Compound	Symmetry	System	Theory	Remark	Result
triclinic CoSb2O3Br2	P-1	two-dimensional structure, layer number N = 1	r2SCAN	not the ground state	electron affinity 3.91 eV
SC16 GaAs	Pa-3	Sb_Ga center, on 1 of 32 sublattice sites	MACE-MPA-0 (machine-learned potential)	-	substitutional energy 0.67 eV
cubic LaScAl2	Fm-3m	Ti_Sc center, on 1 of 8 sublattice sites	HSE12s	doubtful: a missing or small moment may come from starting with too little spin, or none	DOS near EF (about ±0.4 eV) 0.448 states/eV per atom
TaNb2MoGe8	Pm	Al substituting for Ge (site 1 of 8), 1 in 16	r2SCAN	-	substitutional energy 0.59 eV
rhombohedral ordered ScTe0.5Se0.5	R3m	S_Te center, on 1 of 7 sublattice sites	r2SCAN	-	DOS near EF (about ±0.4 eV) 0.473 states/eV per atom
Ba4TeI4	C2/m	(010) surface, 4.9 Å film	r2SCAN	-	work function Φ 2.06 eV
monoclinic Ca2Mg10AlGa3	C2	-	PET-OMat-S (machine-learned potential)	-	bulk modulus 38 GPa
trigonal KNaCd2Sb2	P-3m1	-	PET-OMAD-S (machine-learned potential)	-	bulk modulus 23 GPa
trigonal In2GaPSb2(11-20) surface	P3m1	slab thickness = 6.5 Å	r2SCAN	-	surface formation energy 0.53 J/m2
monoclinic MgCd3S2Te2(010) surface	Cm	slab thickness = 4.3 Å	r2SCAN	-	computed minimum direct energy gap 2.768 eV
rhombohedral BiSbTe3	R3m	two-dimensional structure, layer number N = 1	rev-vdW-DF2	-	electron affinity 4.50 eV
trigonal Hf2ZrNb2S10	P3m1	Ta_Nb center (site 1 of 2), on 1 of 6 sublattice sites	vdW-DF2	-	DOS near EF (about ±0.4 eV) 0.331 states/eV per atom